| Formula | Theory | Remark | Result |
|---|---|---|---|
| crystalline Ir3Al on amorphous HfSiO4 | r2SCAN meta-GGA | a learned potential made the glass | electrode work function (WF) after interface cleavage 4.977 eV; unrelaxed interfacial separation energy per unit area 1.551 J/m² |
| crystalline NbRh on alumina, with 2 O/nm² at the interface | r2SCAN meta-GGA | a learned potential made the glass | electrode work function (WF) after interface cleavage 4.770 eV; unrelaxed interfacial separation energy per unit area 2.986 J/m² |
| Co3Ni on hafnium oxide | r2SCAN meta-GGA | a learned potential made the glass | electrode work function (WF) after interface cleavage 4.350 eV; unrelaxed interfacial separation energy per unit area 2.008 J/m² |
| crystalline MoZrN2 on alumina, with 2 O/nm² at the interface | r2SCAN meta-GGA | a learned potential made the glass | electrode work function (WF) after interface cleavage 4.543 eV; unrelaxed interfacial separation energy per unit area 3.279 J/m² |
| largely disordered CaNb on amorphous HfSiO4 with 7 O/nm² between them | r2SCAN meta-GGA | a learned potential made the glass | electrode work function (WF) after interface cleavage 2.739 eV |
| Be3W on alumina | r2SCAN meta-GGA | a learned potential made the glass | electrode work function (WF) after interface cleavage 4.095 eV; unrelaxed interfacial separation energy per unit area 2.660 J/m² |
| crystalline Ir3Sc on amorphous HfO2 with 2 O/nm² between them | r2SCAN meta-GGA | a learned potential made the glass | electrode work function (WF) after interface cleavage 4.234 eV; unrelaxed interfacial separation energy per unit area 3.641 J/m² |
| crystalline Nb3Rh on amorphous ZrO2 with 2 O/nm² between them | r2SCAN meta-GGA | a learned potential made the glass | electrode work function (WF) after interface cleavage 4.730 eV; unrelaxed interfacial separation energy per unit area 3.785 J/m² |
| largely disordered Lu3Ag on zirconia, with 7 O/nm² at the interface | r2SCAN meta-GGA | a learned potential made the glass | electrode work function (WF) after interface cleavage 3.644 eV |
| BaCr on amorphous HfO2 | r2SCAN meta-GGA | a learned potential made the glass | electrode work function (WF) after interface cleavage 2.539 eV; unrelaxed interfacial separation energy per unit area 2.863 J/m² |
| Ti3Pb on zirconia | r2SCAN meta-GGA | a learned potential made the glass | electrode work function (WF) after interface cleavage 3.585 eV; unrelaxed interfacial separation energy per unit area 2.174 J/m² |
| largely disordered CaZr on amorphous HfO2 with 2 O/nm² between them | r2SCAN meta-GGA | a learned potential made the glass | electrode work function (WF) after interface cleavage 3.007 eV; unrelaxed interfacial separation energy per unit area 3.587 J/m² |
| crystalline Ru3Pt on alumina, with 7 O/nm² at the interface | r2SCAN meta-GGA | a learned potential made the glass | electrode work function (WF) after interface cleavage 6.175 eV; unrelaxed interfacial separation energy per unit area 1.215 J/m² |
| crystalline Zr3YN4 on alumina, with 7 O/nm² at the interface | r2SCAN meta-GGA | a learned potential made the glass | electrode work function (WF) after interface cleavage 4.328 eV |
| crystalline Ta3NbN4 on alumina, with 7 O/nm² at the interface | r2SCAN meta-GGA | a learned potential made the glass | electrode work function (WF) after interface cleavage 6.374 eV |
| crystalline V3HfN4 on hafnium oxide, with 7 O/nm² at the interface | r2SCAN meta-GGA | a learned potential made the glass | electrode work function (WF) after interface cleavage 6.137 eV |
| Ba3Si on zirconia | r2SCAN meta-GGA | a learned potential made the glass | electrode work function (WF) after interface cleavage 2.362 eV |
| largely disordered Al3Ir on zirconia, with 2 O/nm² at the interface | r2SCAN meta-GGA | a learned potential made the glass | electrode work function (WF) after interface cleavage 4.225 eV; unrelaxed interfacial separation energy per unit area 3.144 J/m² |
| Pt3Ti on zirconia | r2SCAN meta-GGA | a learned potential made the glass | electrode work function (WF) after interface cleavage 4.572 eV; unrelaxed interfacial separation energy per unit area 2.015 J/m² |
| Ti3Ta on hafnium silicate | r2SCAN meta-GGA | a learned potential made the glass | electrode work function (WF) after interface cleavage 3.547 eV; unrelaxed interfacial separation energy per unit area 3.177 J/m² |
| crystalline Ta3Tc on amorphous HfO2 with 2 O/nm² between them | r2SCAN meta-GGA | a learned potential made the glass | electrode work function (WF) after interface cleavage 4.854 eV; unrelaxed interfacial separation energy per unit area 3.117 J/m² |
| crystalline MoYN2 on alumina, with 4.5 O/nm² at the interface | r2SCAN meta-GGA | a learned potential made the glass | electrode work function (WF) after interface cleavage 4.043 eV |
| largely disordered NiZr on amorphous Al2O3 with 4.5 O/nm² between them | r2SCAN meta-GGA | a learned potential made the glass | electrode work function (WF) after interface cleavage 3.614 eV |
| largely disordered RhZr on amorphous HfO2 | r2SCAN meta-GGA | a learned potential made the glass | electrode work function (WF) after interface cleavage 3.482 eV; unrelaxed interfacial separation energy per unit area 3.731 J/m² |
| largely disordered Ca3Ni on hafnium oxide | r2SCAN meta-GGA | a learned potential made the glass | electrode work function (WF) after interface cleavage 2.823 eV; unrelaxed interfacial separation energy per unit area 3.139 J/m² |
| ReTc on amorphous HfO2 | r2SCAN meta-GGA | a learned potential made the glass | electrode work function (WF) after interface cleavage 4.241 eV; unrelaxed interfacial separation energy per unit area 2.680 J/m² |
| largely disordered Mg3W on alumina, with 2 O/nm² at the interface | r2SCAN meta-GGA | a learned potential made the glass | electrode work function (WF) after interface cleavage 3.595 eV; unrelaxed interfacial separation energy per unit area 2.783 J/m² |
| crystalline CuNi on hafnium silicate, with 2 O/nm² at the interface | r2SCAN meta-GGA | a learned potential made the glass | electrode work function (WF) after interface cleavage 5.388 eV; unrelaxed interfacial separation energy per unit area 1.336 J/m² |
| largely disordered Pt3Lu on alumina, with 2 O/nm² at the interface | r2SCAN meta-GGA | a learned potential made the glass | electrode work function (WF) after interface cleavage 3.792 eV; unrelaxed interfacial separation energy per unit area 2.997 J/m² |
| Hf3Pd on hafnium oxide | r2SCAN meta-GGA | a learned potential made the glass | electrode work function (WF) after interface cleavage 3.599 eV; unrelaxed interfacial separation energy per unit area 3.853 J/m² |
| largely disordered AlNi on alumina, with 4.5 O/nm² at the interface | r2SCAN meta-GGA | a learned potential made the glass | electrode work function (WF) after interface cleavage 4.716 eV |
| crystalline HfZrN2 on hafnium oxide, with 4.5 O/nm² at the interface | r2SCAN meta-GGA | a learned potential made the glass | electrode work function (WF) after interface cleavage 5.083 eV |